{"compound": "α-cristobalite SiO2(101) with a single-silanol density of 4.9 nm⁻²", "system": "band of the O-H stretch of hydrogen-bonded OH bonded to Hf and Si (one mode per cell) at the reacting site before the step O-HfBr3* + NH3 → O-HfBr2(NH2)* + HBr (earlier: HfBr4 binds at O-H and loses Br as HBr), 1.6 nm² cell", "method": "r2SCAN+rVV10", "remark": "such values missed their lab check in r2SCAN+rVV10", "ν̃_harm [cm-1]": 3511, "ω_harm (D in place of H) [cm-1]": 2557}
{"compound": "otherwise clean Si(001)-(2×1) surface", "system": "band of the bend of SiH bonded to three Si (2 modes per cell) at the reacting site before the step Br* + H* → HBr(g) (at the two atoms of one dimer (Si-Br and Si-H)), 2.4 nm² cell", "method": "GGA-PBEsol", "intensity-weighted band center in the harmonic approximation [cm-1]": 586}